Computed values

At the PBEsol, harmonic level, the dysprosium palladium antimonide DyPdSb in P6_3mc, No. 186 shows a mean force constant of Sb (PBEsol) of 144 N/m.

At the r2SCAN level, the Sr-Tl-Pb compound SrTl2Pb in P4/mmm, No. 123 shows a theoretical band-gap energy of 0.0 eV.

At the r2SCAN level, 8H-ZnS shows a calculated density of 4.13 g cm⁻³, a ΔE vs. competing phases of -599 meV atom⁻¹ and a cohesive energy of the solid of 3.19 eV/atom. Experiment gives ZnS (phase not stated) a cohesive energy of 615.51 kJ/mol (atomisation enthalpy at 298 K). Experiment gives ZnS (wurtzite, P63mc) a density of 4 g/cm³ (specific gravity).

According to r2SCAN, ZnAu(CN)3 in Ima2 (remark: without LO-TO splitting) has a maximum zone-center phonon frequency (no LO-TO splitting) of 2290 1/cm.